Simulation summary

gaseous GaH(NEtMe) (name: (ethylmethylamido)hydridogallium) was studied in G0W0@ωB97X-D3(BJ)//ωB97X-D3(BJ) (remark: not checked against measurements), where its binding energy of occupied level 7 (counted from the highest, with levels of like energy grouped) equals 13.2 eV, its binding energy of occupied level 8 (counted from the highest, with levels of like energy grouped) equals 13.5 eV, its binding energy of occupied level 9 (counted from the highest, with levels of like energy grouped) equals 13.7 eV, its binding energy of occupied level 10 (counted from the highest, with levels of like energy grouped) equals 14.5 eV, its binding energy of occupied level 11 (counted from the highest, with levels of like energy grouped) equals 15.6 eV and its binding energy of occupied level 12 (counted from the highest, with levels of like energy grouped) equals 15.9 eV.

Within LAK on r²SCAN geometries, AlSb (F-43m) with O on 6.25% of the Sb sites (1.1×10²¹ cm⁻³) (periodic array of neutral dopants, at the undoped r2SCAN+rVV10 lattice, site symmetry 3m, no spin-orbit coupling) (remark: not checked against measurements; one dopant per cell can't show mixed charge states) is found to have a number of free carriers per dopant in the host's bands of 0.00.